First-principles data

We ran r2SCAN+rVV10 on a free-standing (111) slab of polar orthorhombic (Pca21) Hf0.5Zr0.5O2 with 5 cation layers (slab with 4 additional O per side in a 45 Å² cell forming surface peroxide, c as the polar axis, Hf planes alternating with Zr planes) (remark: not checked against measurements; the k-mesh can miss a band edge) and found that its electron affinity E_vac − E_C (bulk E_C, surface with positive bound polarization charge) is 2.92 eV and its depth of the bulk conduction band minimum below the vacuum level of the negative polar face is 4.03 eV.
We ran one-shot HSE06 on r2SCAN+rVV10 orbitals and geometries on a Pbcn HfO2 (110) slab in vacuum (4 cation layers) (indexing cell 4.9 Å × 5.7 Å × 5.2 Å, H2O uptake of 3 per 39 Å² per side) (remark: not checked against measurements; some molecules are loosely bound and turn easily; sensitive to the arrangement of H; the k-mesh can miss a band edge) and found that its mean electron affinity χ of the two faces, referenced to the bulk conduction band minimum is 1.60 eV.
When a free-standing (101) film of 12 cation layers cut from polar orthorhombic (Pca21) ZrO2 (polar axis c, 1×2 cell, with 1 × (O²⁻ added on the positive face and O²⁻ taken off on the negative face) per 74 Å² cell) is calculated with r2SCAN+rVV10 (remark: not checked against measurements; the k-mesh can miss a band edge), the electron affinity E_vac − E_C (bulk E_C, surface with positive bound polarization charge) is 2.52 eV and the depth of the bulk conduction band minimum below the vacuum level of the negative polar face is 1.94 eV.